DFT results

compound & symmetry & theory & states at the Fermi level [per eV per atom] \\
\hline
Pd5Pt2Cu & I4/mmm & r2SCAN & 1.55 \\
C1 Cu1 La1 & C2/m, no. 12 & r2SCAN & 0.56 \\
Sr2PtZn4Ga3 & P-4m2 & r2SCAN & 0.35 \\
Ag2Au3Ga2 & C2/m & r2SCAN & 0.27 \\
Ag1 Cu3 & C2/m, no. 12 & r2SCAN & 0.28 \\
Bi1 Hg1 P1 Sr2 & P2₁/m, no. 11 & r²SCAN+rVV10 & 0.002 \\
B2 Fe1 Ni8 & C2/m, no. 12 & r2SCAN & 0.69 \\
Ga1 Ni6 Te2 & I4mm, no. 107 & r2SCAN & 0.52 \\
Mg2Ir3Sn & R-3m & r2SCAN & 0.61 \\
Ag1 Al2 Ga1 Sr1 & Imm2, no. 44 & r2SCAN & 0.34 \\
Fe3 Rh4 Sc1 & P4/mmm, no. 123 & r2SCAN & 0.67 \\
La2 Pb1 Zn5 & Cmcm, no. 63 & r2SCAN & 0.46 \\
In1 Mn1 S5 Sr2 & Cmc2₁, no. 36 & r2SCAN & 0.084 \\
Cu2 Nb1 Zn1 & P4/mmm, no. 123 & r2SCAN & 0.60 \\
Y3Pd2Ge3 & Cmcm & r2SCAN & 0.27 \\
Hf1 Ir1 Ni1 Pt1 & Pmmm, no. 47 & r2SCAN & 0.38 \\